DFT results

fcc Rh(111)/S (12.4 atoms/nm²)/fcc Rh(111) interface, bottom-up stacking order, aligned close-packed rows, the two electrodes twinned with respect to each other
functional: r2SCAN + Landauer transport
remark: this method missed its lab check on sharp joins of pure metals; an idealized interface; it has moments that may be an artifact; a lower structure may exist
specific resistance: 1.03 fΩ m²
average probability of electron reflection: 69.0 %
ballistic Landauer conductance per unit area: 0.6728 ×10¹⁵ S/m²

bcc W(110)/W(110) interface with 7 × 10¹⁴ C atoms/cm² between the two sides, lower layer first, close-packed rows parallel
functional: LAK + Landauer transport
remark: the same calculation in r2SCAN missed its lab check on sharp joins of pure metals; an idealized interface
specific resistance: 1.11 fΩ m²
average probability of electron reflection: 43.6 %
ballistic Landauer conductance per unit area: 0.3926 ×10¹⁵ S/m²

Σ17 (530)[001] symmetric tilt grain boundary in C11b WSi2
functional: PBEsol + Landauer transport
remark: the same calculation in r2SCAN missed its lab check on pure metals' clean boundaries; sensitive to the cell, as the crystal has few channels
specific resistance: 8.39 fΩ m²
average probability of electron reflection: 53.6 %
ballistic Landauer conductance per unit area: 0.06393 ×10¹⁵ S/m²

interface between Ti-terminated rocksalt TiN(111) and fcc Ir(111), bottom-up sequence, lattice matching 13:16 (surface cells), largest strain 0.4%, in-plane rotation of close-packed rows 14° per successive crystal
functional: PBEsol + Landauer transport
remark: the same calculation in r2SCAN missed its lab check on sharp joins of pure metals; an idealized interface
specific resistance: 0.828 fΩ m²
average reflected fraction of electrons incident from the lower TiN crystal: 48.5 %
mean electron reflectivity seen from the upper Ir: 64.3 %
ballistic Landauer conductance per unit area: 0.6808 ×10¹⁵ S/m²

the Σ5 (310) twin boundary in B20 CoSi
functional: LAK + Landauer transport
remark: the same calculation in r2SCAN missed its lab check on pure metals' clean boundaries; sensitive to the cell, as the crystal has few channels; may not be converged
specific resistance: 38.1 fΩ m²
average probability of electron reflection: 68.7 %
ballistic Landauer conductance per unit area: 0.01805 ×10¹⁵ S/m²

Σ53 (6-41)[11-2] symmetric tilt grain boundary in bcc Ta
functional: PBEsol+SOC + Landauer transport
remark: the same calculation in r2SCAN missed its lab check; may depend on the cell's size
specific resistance: 1.05 fΩ m²
average probability of electron reflection: 65.0 %
ballistic Landauer conductance per unit area: 0.6176 ×10¹⁵ S/m²

Si-rich antiphase boundary on (1 1 1) with displacement vector 1/2[1 0 0] in fluorite CoSi2
functional: r2SCAN + Landauer transport
remark: this method missed its lab check on pure metals' clean boundaries
specific resistance: 0.841 fΩ m²
average probability of electron reflection: 41.0 %
ballistic Landauer conductance per unit area: 0.4873 ×10¹⁵ S/m²

7 atomic planes of B1 TiN(111), N-terminated, between MnP-type PtSi(010) electrodes, lowest layer named first, shared in-plane supercell holding 3:13:3 surface cells, peak strain 2.8%, angle between close-packed rows across the lower interface 1°, across the upper 1°
functional: PBEsol+SOC + Landauer transport
remark: the same calculation in r2SCAN missed its lab check on sharp joins of pure metals; an idealized interface; a lower structure may exist
specific resistance: 7.13 fΩ m²
average probability of electron reflection: 74.1 %
ballistic Landauer conductance per unit area: 0.1039 ×10¹⁵ S/m²

bcc Mo(110) / D022 Al3Ta(112) junction, listed bottom to top, 12:3 surface-cell match, strain ≤ 1%, close-packed rows parallel
functional: LAK + Landauer transport
remark: the same calculation in r2SCAN missed its lab check on sharp joins of pure metals; an idealized interface; sensitive to the cell, as the crystal has few channels
specific resistance: 6.79 fΩ m²
average reflection probability R for electrons incident from the lower Mo side: 91.6 %
mean reflection probability, electrons incident from upper Al3Ta: 34.8 %
ballistic Landauer conductance per unit area: 0.09314 ×10¹⁵ S/m²

(33-61) twin boundary of TaN with the WC structure
functional: LDA + Landauer transport
remark: the same calculation in r2SCAN missed its lab check on pure metals' clean boundaries; sensitive to the cell, as the crystal has few channels; its magnetic state is unsure
specific resistance: 69.0 fΩ m²
average probability of electron reflection: 76.2 %
ballistic Landauer conductance per unit area: 0.01105 ×10¹⁵ S/m²

bcc W/CsCl-type IrAl interface with contact planes W(110)//IrAl(110), listed bottom to top, 4:2 surface-cell match, strain ≤ 2.9%, close-packed rows parallel
functional: PBEsol+SOC + Landauer transport
remark: the same calculation in r2SCAN missed its lab check on sharp joins of pure metals; an idealized interface
specific resistance: 11.0 fΩ m²
average reflection probability R for electrons incident from the lower W side: 91.0 %
mean reflection probability, electrons incident from upper IrAl: 74.3 %
ballistic Landauer conductance per unit area: 0.07546 ×10¹⁵ S/m²

the fcc Ir(111) / 4 atomic planes of rock-salt ZrN(001) / fcc Ir(111) junction, listed from the bottom up, matched at 5:3:5 surface cells, strained by up to 1.8%, each crystal's close-packed rows turned from the last one's by 14° then 14°, the two leads aligned
functional: LAK + Landauer transport
remark: the same calculation in r2SCAN missed its lab check on sharp joins of pure metals; an idealized interface
specific resistance: 25.6 fΩ m²
average probability of electron reflection: 98.0 %
ballistic Landauer conductance per unit area: 0.03820 ×10¹⁵ S/m²

bcc Mo(110) / I4/mmm Pt2Si(112) junction, bottom-up sequence, lattice matching 6:2 (surface cells), largest strain 2.9%, in-plane rotation of close-packed rows 16° per successive crystal
functional: LAK + Landauer transport
remark: the same calculation in r2SCAN missed its lab check on sharp joins of pure metals; an idealized interface
specific resistance: 2.09 fΩ m²
average reflection probability R for electrons incident from the lower Mo side: 70.9 %
mean reflection probability, electrons incident from upper Pt2Si: 59.4 %
ballistic Landauer conductance per unit area: 0.3121 ×10¹⁵ S/m²

the asymmetric 45.0° grain boundary (4 -4 1)/(-1 -14 10) (Σ99) in fcc Ir
functional: PBEsol+SOC + Landauer transport
remark: the same calculation in r2SCAN missed its lab check
specific resistance: 0.701 fΩ m²
average electron reflection coefficient, incident from the (4 -4 1) grain: 57.2 %
average electron reflection coefficient, incident from the (-1 -14 10) grain: 57.7 %
ballistic Landauer conductance per unit area: 0.8199 ×10¹⁵ S/m²

hcp Ti (30-32)[1-210] symmetric tilt boundary
functional: PBEsol + Landauer transport
remark: the same calculation in r2SCAN missed its lab check; may depend on the cell's size
specific resistance: 1.78 fΩ m²
average probability of electron reflection: 53.0 %
ballistic Landauer conductance per unit area: 0.2981 ×10¹⁵ S/m²

bcc Mo(110) / AlAu2-terminated P21/m AuAl(101) junction, bottom-up sequence, lattice matching 13:3 (surface cells), largest strain 1.7%, in-plane rotation of close-packed rows 6° per successive crystal
functional: PBEsol+SOC + Landauer transport
remark: the same calculation in r2SCAN missed its lab check on sharp joins of pure metals; an idealized interface; may not be converged; a lower structure may exist
specific resistance: 2.28 fΩ m²
average reflection probability R for electrons incident from the lower Mo side: 75.6 %
mean reflection probability, electrons incident from upper AuAl: 53.8 %
ballistic Landauer conductance per unit area: 0.2832 ×10¹⁵ S/m²

fcc Ir(111) / Mo-terminated A15 Mo3Si(001) junction, bottom-up sequence, lattice matching 15:4 (surface cells), largest strain 1.1%, in-plane rotation of close-packed rows 14° per successive crystal
functional: PBEsol + Landauer transport
remark: the same calculation in r2SCAN missed its lab check on sharp joins of pure metals; an idealized interface; may not be converged
specific resistance: 1.42 fΩ m²
average reflection probability R for electrons incident from the lower Ir side: 77.5 %
mean reflection probability, electrons incident from upper Mo3Si: 45.5 %
ballistic Landauer conductance per unit area: 0.4333 ×10¹⁵ S/m²

interface between fcc Cu(111) and C40-type NbSi2(0001), bottom-up sequence, lattice matching 4:1 (surface cells), largest strain 2.7%, in-plane rotation of close-packed rows 28° per successive crystal
functional: r2SCAN + Landauer transport
remark: this method missed its lab check on sharp joins of pure metals; an idealized interface; it has moments that may be an artifact
specific resistance: 5.00 fΩ m²
average reflection probability R for electrons incident from the lower Cu side: 87.1 %
mean reflection probability, electrons incident from upper NbSi2: 57.3 %
ballistic Landauer conductance per unit area: 0.1446 ×10¹⁵ S/m²

interface between two C40 TaSi2(0001) slabs with 6.7 interfacial O atoms per nm², lower layer first, close-packed rows parallel
functional: r2SCAN + Landauer transport
remark: this method missed its lab check on sharp joins of pure metals; an idealized interface; a lower structure may exist
specific resistance: 6.57 fΩ m²
average probability of electron reflection: 69.1 %
ballistic Landauer conductance per unit area: 0.1052 ×10¹⁵ S/m²

CsCl-type RuAl(110)/14.3 O atoms per nm²/CsCl-type RuAl(110) junction, lower layer first, close-packed rows parallel
functional: PBEsol + Landauer transport
remark: the same calculation in r2SCAN missed its lab check on sharp joins of pure metals; an idealized interface; its magnetic state is unsure; a lower structure may exist
specific resistance: 5.99 fΩ m²
average probability of electron reflection: 89.1 %
ballistic Landauer conductance per unit area: 0.1488 ×10¹⁵ S/m²

fcc Rh(111) / ~5 Å melt-quenched TiN / fcc Rh(111) junction, lowest total energy of 3 small trial structures, bottom layer first, close-packed directions parallel, both leads aligned with one another
functional: PBEsol + Landauer transport
remark: the same calculation in r2SCAN missed its lab check on sharp joins of pure metals; a learned potential made the glass; the film has reacted with the leads
specific resistance: 2.86 fΩ m²
average probability of electron reflection: 86.3 %
ballistic Landauer conductance per unit area: 0.3014 ×10¹⁵ S/m²

contact between (111)-oriented fcc Cu and (110)-oriented CsCl-type OsAl, bottom-up sequence, lattice matching 12:5 (surface cells), largest strain 1.7%, in-plane rotation of close-packed rows 5° per successive crystal
functional: LAK + Landauer transport
remark: the same calculation in r2SCAN missed its lab check on sharp joins of pure metals; an idealized interface
specific resistance: 1.12 fΩ m²
average reflection probability R for electrons incident from the lower Cu side: 54.0 %
mean reflection probability, electrons incident from upper OsAl: 61.0 %
ballistic Landauer conductance per unit area: 0.5129 ×10¹⁵ S/m²

the fcc Cu(111) / hcp Ru(0001) junction, listed from the bottom up, coherent, strained by up to 3.5%, close-packed rows parallel
functional: PBEsol + Landauer transport
remark: the same calculation in r2SCAN missed its lab check; an idealized interface
specific resistance: 1.13 fΩ m²
average reflection probability R for electrons incident from the lower Cu side: 51.8 %
mean electron reflectivity seen from the upper Ru: 69.0 %
ballistic Landauer conductance per unit area: 0.5330 ×10¹⁵ S/m²

Σ77 (645)[11-2] symmetric tilt grain boundary in fcc Cu
functional: PBEsol + Landauer transport
remark: the same calculation in r2SCAN missed its lab check
specific resistance: 0.196 fΩ m²
average probability of electron reflection: 17.9 %
ballistic Landauer conductance per unit area: 0.9173 ×10¹⁵ S/m²